First-principles data

Crystal  Space group  System  Method  Remark  Defect formation energy [eV]
Ca2Ir4Ga3Sn  P-4m2  neutral Ir vacancy (site 1 of 3), 30-atom cell, from the pure elements  HSE06  doubtful: it includes the strain energy of another functional's geometry  1.31
PdLaMgSi2  I-4m2  neutral Mg-on-Pd antisite defect, relative to the pure elements, supercell of 25 atoms  PBEsol  -  1.77
Sn2BaTe3  Pmc21  neutral Te self-interstitial, relative to the pure elements, supercell of 24 atoms  MACE-MPA-0 (machine-learned potential)  -  1.06
AgIrSc2  Fm-3m  neutral Sc monovacancy, relative to the pure elements, supercell of 32 atoms  PBEsol  doubtful  2.90
Pb6S2Se3Te  P-1  neutral Pb monovacancy (next to 2 S, 3 Se and 1 Te), relative to the pure elements, supercell of 36 atoms  BEEF-vdW  doubtful: it includes the strain energy of another functional's geometry  2.14
Bi2Mg  C2/m  neutral Bi monovacancy (12-fold site), 36-atom supercell, Bi-rich conditions  PBEsol  -  0.48
Mo15Ta  Pm-3m  neutral interstitial H atom, 32-atom supercell, Ta-rich conditions  r2SCAN  -  0.55
Ag2PO4  I4/mmm  neutral O monovacancy, relative to the pure elements, supercell of 28 atoms  r2SCAN  -  2.18